First-principles data

Ti2Cu3 (I4/mmm), +0.5% biaxial strain in the (001) plane by HSE06 (remark: doubtful: the k-mesh, or the interpolation on it, may be too coarse) -> largest on-site spin moment 0.601 μ_B
Y6O3N2 (C2/m) by PBEsol -> formation energy per atom -2.35 eV/atom
Ru2Cr2Ti2ZrHf (P-4m2) by r2SCAN (remark: doubtful) -> elastic stiffness coefficient c13 96.83 GPa, elastic stiffness coefficient c33 264.0 GPa, elastic stiffness coefficient c44 70.34 GPa, largest on-site spin moment 2.616 μ_B, Poisson's ratio from the Hill-averaged bulk and shear moduli 0.288, longitudinal acoustic velocity (polycrystalline average) 5.386 km/s
Al3PO7 (R3m) by evGW@r²SCAN -> calculated bandgap energy 9.26 eV